Computed values

With r2SCAN+rVV10, we obtain for the band of the bend of OH bonded to Hf and Si (one mode per cell) at the reacting site after the step Al-O-H* + HfCl4 → Al-O-HfCl3* + HCl (earlier: AlMe3 monomer binds at O-H and loses Me as CH4, then H2O replaces the grafted group's Me with OH, releasing CH4 (twice)) on (101)-oriented alpha-cristobalite SiO₂ with 4.9 Q3 Si-OH surface sites per nm² (1.6 nm² cell) (remark: such values missed their lab check in r2SCAN+rVV10; the product may have lower forms) a harmonic vibrational wavenumber ν̃ of 1171 1/cm and a harmonic frequency with H replaced by D of 886 1/cm.